According to r²SCAN, a (103)-oriented Co2Si2U surface in I4/mmm has a work function Φ of 4.0 eV.
According to r²SCAN, a (111)-oriented NbRh3Ta2 surface in Pmma has a work function Φ of 4.2 eV.
According to r²SCAN, the (121) surface of TaW4 in I4/m has a work function Φ of 4.8 eV.
According to r²SCAN, a (011)-oriented Sb3SnTi12 surface in Pmmm has a work function Φ of 3.8 eV.
According to r²SCAN, a (111)-oriented Al2CoNi surface in P4/mmm has a work function Φ of 4.7 eV.
According to r²SCAN, the (11-1) surface of Sr8Mn2FeN8 in C2/m has a work function Φ of 2.3 eV.
At the r²SCAN level, a (001)-oriented Al3FeRh6 surface in P2_1/m shows a work function Φ of 4.5 eV.
At the r²SCAN level, a (10-2)-oriented Ag6Li3Mg surface in P2_1/m shows a work function Φ of 3.7 eV.
At the r²SCAN level, the (10-12) surface of Ti2Cr3Si in P63/mmc (no spin) shows a work function Φ of 3.9 eV.
At the r²SCAN level, a (111)-oriented Al2B2Co3 surface in Cmmm (non-spin-polarized) shows a work function Φ of 4.9 eV.
At the r²SCAN level, a (0001)-oriented S2TeY4 surface in R-3m shows a work function Φ of 3.5 eV.
According to r²SCAN, a (001)-oriented BMnY surface in P4/nmm has a work function Φ of 3.6 eV.
At the r²SCAN level, a (111)-oriented Cr3Si-type Nb3Os surface shows a work function Φ of 3.7 eV.
According to r2SCAN+rVV10, a (010)-oriented Bi2LaPb2 surface in Cmcm has a work function Φ of 3.7 eV.
At the GGA-PBEsol level, the (02-1) surface of CoNi7Si8 in P-1 (no spin) shows a work function Φ of 5.0 eV.
According to r²SCAN, a (131)-oriented N5OTi6 surface in C2/m has a work function Φ of 2.6 eV.
According to r²SCAN, a (101)-oriented C3Ti4 surface in C2/m has a work function Φ of 3.6 eV.
According to r²SCAN, a (10-17)-oriented ErFe9Zr2 surface in R-3m has a work function Φ of 3.9 eV.
At the r²SCAN level, the (101) surface of UCoAs2 in P4/nmm shows a work function Φ of 4.6 eV.
At the r2SCAN+rVV10 level, a (001)-oriented La16Pd15Sb32Ti surface in I-42m shows a work function Φ of 4.5 eV.
At the r²SCAN level, a (301)-oriented Co4Ge7Ti4 surface in I4/mmm (non-spin-polarized) shows a work function Φ of 4.7 eV.
At the r2SCAN+rVV10 level, the (411) surface of Mg5Pd3 in I4/mcm shows a work function Φ of 3.8 eV.
According to r2SCAN+rVV10, a (10-1)-oriented GeSeTe surface in P2_1/m has a work function Φ of 4.6 eV.
According to GGA-PBEsol, a (211)-oriented Hf2Si2Ti surface in P4/mbm has a work function Φ of 4.0 eV.
At the r²SCAN level, a (010)-oriented FeB-type SiTh surface shows a work function Φ of 2.9 eV.
According to r²SCAN, a (010)-oriented CaCu2Mg2 surface in Cmmm has a work function Φ of 2.8 eV.
At the r2SCAN+rVV10 level, a (100)-oriented CaInRh surface in Pnma shows a work function Φ of 2.9 eV.
According to GGA-PBEsol, the (10-11) surface of Nb6Cr7 in R-3m (no spin) has a work function Φ of 4.0 eV.
According to r²SCAN, a (103)-oriented Au4In2Na surface in I4/mmm has a work function Φ of 4.1 eV.
According to r²SCAN, a (10-14)-oriented CoCu surface in R-3m has a work function Φ of 4.5 eV.
At the r2SCAN+rVV10 level, a (105)-oriented BiIn3Te4 surface in I4/mmm shows a work function Φ of 4.3 eV.
At the r²SCAN level, a (130)-oriented STi2Zr surface in Cmcm shows a work function Φ of 3.8 eV.